Formula & Symmetry & System & Method & Result \\
\hline
Sr2CN2F2 & P-3m1, trigonal & +0.5% [1-100] uniaxial strain & optB88-vdW & cell volume per atom 16.9 A^3/atom \\
CuInSn & P42/mmc, tetragonal & - & r²SCAN & density of states within about 0.2 eV of the Fermi energy 0.328 states/eV per atom; orientationally averaged unscreened plasma frequency 7.556 eV; ħω_p,ab 7.668 eV; intraband plasma frequency ω_p (E ∥ c) 7.328 eV; orientationally averaged ρλ figure of merit 10.42 10⁻¹⁶ Ω m²; basal-plane ρλ 10.17 10⁻¹⁶ Ω m² \\